At the r²SCAN ΔSCF on r²SCAN+rVV10 geometries level, a surface Co atom (bonded to 9 Co, and to Cl of the adsorbate; 0.1 Å above the adsorbate-free surface's top heavy atom; one of 3 alike) beside reacted HCl (split into Cl (on Co) and H (on Co)) on bare Co(0001) surface (surface coverage 1.19 nm⁻²) (remark: other products may be lower; about the mean of a spin-split line) shows a Co 2p3/2 binding energy shift relative to the substrate peak of -0.14 eV, an initial-state contribution to the substrate-referenced cobalt 2p3/2 binding-energy shift of -0.17 eV and a final-state term of ΔE_B(Co 2p3/2) relative to the substrate peak of 0.03 eV. According to PBEsol ΔSCF on r²SCAN+rVV10 geometries, a surface Co atom (bonded to 7 Si, and to 2 C of the adsorbate; 0.4 Å below the adsorbate-free surface's top heavy atom; one of 3 alike) beside intact adsorbed benzene on clean Si-Co-Si trilayer-terminated CoSi2(111) (surface coverage 0.91 nm⁻²) (remark: its lab check passed, but had no case like this) has a Co 2p3/2 binding energy shift relative to the substrate peak of 0.10 eV.